Relaxed structures from a DFT study of rock-salt MgO with 2 Be for Mg in 16 formula units; one quasi-random cell, (111) film clamped to the lattice of VN

They can include metastable forms, forms that only their symmetry keeps from distorting, and reference structures, such as a clean host or a free molecule. Many lattices were held, and may come from another functional. Learned potentials proposed many of the starting structures, and made any amorphous part.

A crystal, started in the rock salt structure (2 Be, 14 Mg and 16 O atoms), loosely relaxed in PBEsol while clamped as a (111) film:
32
Lattice="4.1927 4.1737 4.2395 4.1152 4.1297 -4.0248 -4.1247 4.0499 -4.1548" pbc="T T T"
Mg -0.119 6.167 -6.123
O 2.003 6.318 -6.066
Be 2.261 7.967 -5.8
O 2.029 8.2 -4.16
O -2.096 4.197 -4.099
Mg 4.086 4.167 -3.978
O -0.202 6.111 -4.032
Mg 2.012 6.147 -4.008
O 4.062 6.183 -3.994
Mg 4.161 8.205 -3.952
O 4.113 10.321 -3.968
Be -1.857 5.768 -3.715
Mg -0.002 2.027 -2.008
O -0.173 4.082 -1.998
Mg -0.021 6.167 -1.968
O 2.011 6.207 -1.978
Mg 4.127 6.151 -1.97
Mg 2.013 4.078 -1.938
O 4.047 4.131 -1.949
Mg 2.06 8.28 -1.948
O 4.118 8.265 -1.916
Mg 6.177 8.287 -1.921
O 2.035 4.228 0.093
Mg 4.053 4.152 0.071
O 4.115 6.219 0.109
Mg 6.175 6.223 0.107
Mg 2.059 6.256 0.113
Mg 4.131 8.233 0.149
O 6.163 8.302 0.158
O 2.06 2.063 2.018
O 6.18 6.235 2.127
O 4.119 4.171 2.163

A crystal, started in the rock salt structure (BeMg7O8), loosely relaxed in PBEsol while clamped as a (111) film:
{"group": "P-1", "cell": {"a": 7.089, "b": 7.103, "c": 7.109, "alpha": 108.97, "beta": 108.71, "gamma": 108.58}, "sites": [["Be", "2i", 0.4186, 0.2993, 0.5492], ["Mg", "2i", 0.0105, 0.3792, 0.1311], ["Mg", "2i", 0.0117, 0.881, 0.6288], ["Mg", "2i", 0.2465, 0.8613, 0.3657], ["Mg", "2i", 0.2515, 0.1301, 0.1218], ["Mg", "2i", 0.2569, 0.618, 0.624], ["Mg", "2i", 0.2593, 0.3855, 0.884], ["Mg", "2i", 0.4929, 0.8689, 0.1233], ["O", "2i", 0.0038, 0.1272, 0.8757], ["O", "2i", 0.0049, 0.6262, 0.3784], ["O", "2i", 0.2456, 0.6263, 0.1204], ["O", "2i", 0.2529, 0.8774, 0.8724], ["O", "2i", 0.2546, 0.3602, 0.3875], ["O", "2i", 0.2601, 0.1315, 0.6178], ["O", "2i", 0.4939, 0.1389, 0.3901], ["O", "2i", 0.4997, 0.372, 0.1221]]}

A crystal, started in the rock salt structure (2 Be, 14 Mg and 16 O atoms), relaxed in PBEsol while clamped as a (111) film:
32
Lattice="4.1988 4.2042 4.2079 4.1172 4.1399 -4.0353 -4.1268 4.0397 -4.1443" pbc="T T T"
Mg -0.101 6.139 -6.129
O 1.996 6.337 -6.079
O 0.114 8.204 -6.09
Be 1.787 7.979 -5.849
O 2.024 8.237 -4.196
O -2.066 4.218 -4.072
O 2.041 4.164 -4.09
Mg -0.015 4.091 -4.049
O -0.171 6.148 -4.044
Mg 2.059 6.189 -4.022
O 4.096 6.224 -4.009
O 4.154 10.381 -3.993
Be -1.81 5.793 -3.706
Mg 0.019 2.119 -2.008
O 0.034 4.142 -2.019
Mg 2.066 4.115 -1.953
Mg 0.027 6.171 -1.979
Mg 4.169 6.246 -1.993
O 2.084 6.257 -1.994
Mg 2.095 8.331 -1.97
O 4.155 8.313 -1.951
Mg 0.006 0.07 0.004
Mg 0.069 4.113 0.002
Mg 4.077 4.208 0.111
O 2.091 4.279 0.071
Mg 2.1 6.302 0.086
O 4.155 6.278 0.083
Mg 6.219 6.276 0.066
O 2.095 2.123 1.999
Mg 2.096 4.207 2.081
O 4.164 4.235 2.144
O 6.24 6.295 2.088
